First-principles data

| Compound | System | Theory | Remark | ΔE_rxn (electronic) [eV] | Reaction Gibbs energy at 200 °C with all gaseous species at partial pressures of 1 bar [eV] | Reaction Gibbs energy at 300 °C with all gaseous species at partial pressures of 1 bar [eV] | Reaction Gibbs energy at 400 °C with all gaseous species at partial pressures of 1 bar [eV] |
|---|---|---|---|---|---|---|---|
| balanced reaction MoI4(g) + 2 HCHO(g) ⟶ Mo(s) + 4 HI(g) + 2 CO(g) | - | RPBE//rev-vdW-DF2 | this method missed its lab check, putting depositions too far uphill | 1.83 | -0.44 | -0.82 | -1.20 |
| reaction NiCp(NO)(g) + 4 SiH3Cl(g) → NiSi2(s) + 2 SiCl2(g) + 2 C2H2(g) + CO(g) + 5 H2(g) + NH3(g) | - | rev-vdW-DF2 | this method missed its lab check, putting depositions too far uphill | 3.76 | -0.45 | -1.26 | -2.08 |
| the reaction RhF6(g) + 3/2 N2H4(g) → Rh(s) + 3/2 N2(g) + 6 HF(g) | - | r²SCAN+rVV10//rev-vdW-DF2 | this method missed its lab check, putting depositions too far uphill | -7.39 | -11.10 | -11.79 | -12.50 |
| reaction IrCp(CO)2(g) + 1/4 CH3OH(g) → Ir(s) + CpH(g) + 9/4 CO(g) | - | r²SCAN+rVV10//rev-vdW-DF2 | this method missed its lab check, putting depositions too far uphill | 1.73 | 0.20 | -0.09 | -0.37 |
| the reaction Ru(cod)(CO)3(g) + 2 CH3CH2OH(g) → Ru(s) + 2 CH3CHO(g) + 4 C2H4(g) + 3 CO(g) | cod: 1,5-cyclooctadiene | optB88-vdW//rev-vdW-DF2 | this method missed its lab check, putting depositions too far uphill | 5.30 | -0.06 | -1.05 | -2.02 |
| reaction TaI5(g) + 13/8 Si2Cl6(g) + 39/8 H2(g) → TaSi2(s) + 5/4 SiI4(g) + 39/4 HCl(g) | - | rev-vdW-DF2 | this method missed its lab check, putting depositions too far uphill | 5.96 | 3.44 | 2.93 | 2.42 |
| the reaction 7 Al(CH3CH(CH2)CH3)3(g) + TiCl4(g) → Al3Ti(s) + 4 Al(CH3CH(CH2)CH3)2Cl(g) + 13 CH3C(CH2)CH3(g) + 13/2 H2(g) | - | RPBE//rev-vdW-DF2 | this method missed its lab check, putting depositions too far uphill | 4.33 | -8.56 | -10.86 | -13.17 |